Calculated properties

Crystal; Symmetry; Method; Result
Ta4Nb3Cr; P4/mmm; r2SCAN; "mean Bader basin volume (Ta) 18.2 Å³; mean Bader basin volume (Nb) 17.0 Å³; mean Bader basin volume (Cr) 14.2 Å³"
monoclinic CsBaTaS4; P21/m; r2SCAN+rVV10; volume 32 Å³ per atom